DFT results

* clean Al(110), recoil ejection of Al from the surface, outermost Al atom (7 Al–Al bonds to the surface) given a recoil energy of 4.102 eV along the outward normal, 0.90 nm² cell, 0 K, single trajectory: r2SCAN molecular dynamics magnetic moment within the Al's atomic spheres (at 92.94 fs) 0.00 μB, magnetic moment within the Al's atomic spheres (at 116.28 fs) 0.10 μB
* MeSH adsorbed on bare Mo(110), not dissociated, surface concentration 0.89E14 cm-2: vdW-DF2 (remark: at best metastable, as a reacted form is lower in r2SCAN+rVV10) shortest bond from adsorbate S to surface Mo 2.54 Å
* H-terminated Si(100)-(2×1), one H per surface dimer atom, reaction Si-H* + Si3H8 → Si-SiH2(SiH3)* + SiH4, 1.18 nm² supercell: optB88-vdW//r2SCAN+rVV10 (remark: not checked against measurements) reaction energy (from the separated reactants to the adsorbed products) -0.59 eV, reaction energy (from the separated reactants to the separated products) -0.40 eV, desorption energy of the gaseous product 0.19 eV
* methylated amorphous SiO2 as a model for SiOCH, with 2.8 Si–CH3 nm⁻² and 1.4 OH nm⁻², pentakis(dimethylamido)tantalum adsorbed on a full inhibitor layer of bis(dimethylamino)dimethylsilane (bound by SiMe2(NMe2)2 + H* → SiC4H12N* + C2H7N; 0.7 per nm²), 1.45 nm² supercell, gas pressure 10 Pa: transition-state theory on ωB97M-V//r2SCAN+rVV10 (remark: not checked against measurements; one patch of a glass that a learned potential made; the slab may have a lower form; with estimated vibrations) log10 of the equilibrium fractional coverage by the intact molecule, ignoring reactions (250 °C) -8.5
* amorphous indium zinc oxide with an atomic In:Zn ratio of 1:2, In atom (bonded to 6 O at 2.14 to 2.37 Å), defect-free quenched configuration #2: r2SCAN meta-GGA (remark: such values missed their lab check, which had only other elements; a learned potential made the glass; the sign means little, as η is near 1) quadrupole coupling C_Q of ¹¹⁵In -165 MHz, field-gradient asymmetry η 0.92
* Ru (space group P63/mmc), free-standing 0.47 nm thick (10-10) film, 4 atomic layers, both faces Ru-terminated and cut 0.78 Å above the next layer, 300 K, current along [1-210]: r2SCAN meta-GGA (remark: not checked against measurements) ballistic conductance per width (Fermi level shifted by -0.2 eV) 9.21 G₀/nm, ballistic conductance per width (Fermi level shifted by -0.1 eV) 8.81 G₀/nm, ballistic conductance per width (Fermi level shifted by +0.1 eV) 8.84 G₀/nm, ballistic conductance per width (Fermi level shifted by +0.2 eV) 7.48 G₀/nm
* α-Al2O3, carbon-on-aluminum substitution, charge state +1, off-center C, free-carrier scattering neglected, defect concentration 1×10²⁰ cm⁻³, 300 K, RTA: r2SCAN + T-matrix and Boltzmann transport (remark: this method missed its lab check on dopants that give free carriers; the defect's scattering is probably a little low) phonon frequency (below which 50% of the heat is carried) 3.9 THz, phonon mean free path (below which 50% of the heat is carried) 69 nm
* copper solute at the Σ7 CSL symmetric tilt boundary (321)[-111] in fcc rhodium, one Rh atom replaced by solute per 0.81 nm² of GB, 0.5 Å from the boundary plane: r2SCAN meta-GGA (remark: this method missed its lab check) segregation energy from a substitutional site in bulk Rh (negative if bound) -0.19 eV
* amorphous gallium zinc oxide with an atomic Ga:Zn ratio of 1:2, Zn atom (bonded to 4 O at 1.88 to 2.17 Å), defect-free quenched configuration #2: r2SCAN with semicore states (remark: such values missed their lab check; a learned potential made the glass) quadrupole coupling C_Q of ⁶⁷Zn 28.0 MHz
* CoSi2 (space group Fm-3m, #225), freestanding 0.31 nm thick membrane with (111) surface orientation, made, 3-atomic-layer slab, both surfaces Si-terminated, unrelaxed spacing of 0.77 Å to the subsurface Co layer, T = 300 K, transport along [10-1]: r2SCAN meta-GGA (remark: not checked against measurements) ballistic conductance per width 4.43 G₀/nm, ballistic conductance per cross-sectional area 1.12 ×10¹⁵ S/m², ratio to the bulk's ballistic conductance per area 1.40, ratio to the bulk's conductivity (at the same constant relaxation time) 1.51
* wurtzite Al0.75Sc0.25N with Hf on 6.25% of the cation sites and compensating vacancies on 2.08% of the cation sites, (0001) film at -2% biaxial strain, one quasi-random Al32Sc12Hf3N48 cell, single domain: GGA-PBEsol (remark: not checked against measurements) elastic constant C11 302 GPa, elastic constant C12 164 GPa, elastic constant C13 129 GPa, elastic constant C33 221 GPa, elastic constant C44 86 GPa
* a free-standing (011) film of 8 cation layers cut from polar orthorhombic (Pca21) HfO2, polar axis c, with 1 × (NH2⁻ added on the positive face and H⁺ added on the negative face) per 37 Å² cell: r2SCAN+rVV10 (remark: not checked against measurements) mean cation Bader charge in cation layer 7 (counted from the polarization's positive face) 2.67 e, mean cation Bader charge in cation layer 8 (counted from the polarization's positive face) 2.61 e
* amorphous In-Ga-Zn oxide (In:Ga:Zn = 2:2:1), O atom (bonded to 2 In, 1 Ga and 1 Zn at 1.93 to 2.30 Å), defect-free, quenched sample 6: r2SCAN with semicore states (remark: such values missed their lab check; a learned potential made the glass) quadrupole coupling C_Q of ¹⁷O 2.12 MHz
* IrAl (space group Pm-3m, #221), freestanding 0.64 nm thick membrane with (110) surface orientation, made, slab of 3 atomic layers, ordered N adlayer (7.9 atoms/nm²) on the top surface, 300 K, transport along [001]: r2SCAN meta-GGA (remark: not checked against measurements; the adsorbed layer is unstable against desorbing as molecules) ballistic conductance per width (Fermi level shifted by -0.2 eV) 8.89 G₀/nm, ballistic conductance per width (Fermi level shifted by -0.1 eV) 7.99 G₀/nm, ballistic conductance per width (Fermi level shifted by +0.1 eV) 7.31 G₀/nm, ballistic conductance per width (Fermi level shifted by +0.2 eV) 6.90 G₀/nm
* gas-phase reaction BiH2(vinyl) → BiH3 + C2H2: PBE0-D3(BJ)//ωB97M-V (remark: not checked against measurements; a lower saddle may have been missed) activation enthalpy at 298 K (one step) 274.3 kJ/mol
* H-terminated Ge(001)-(2×1), reaction H* + H* → H2(g) (recombinative desorption) at the two atoms of one dimer (Ge-H and Si-H), 2.56 nm² surface cell: transition-state theory on HSE06-D3(BJ)//r2SCAN+rVV10 with a ωB97M-V cluster correction (remark: r2SCAN+rVV10 missed its lab check on barriers; a higher saddle may lie on the way; other bonds change too; the surface rearranged as it relaxed) log10 of the rate constant of crossing the barrier in s⁻¹ (300 °C) -7.4, log10 of the rate constant of crossing the barrier in s⁻¹ (400 °C) -4.3, log10 of the rate constant of crossing the barrier in s⁻¹ (500 °C) -2.0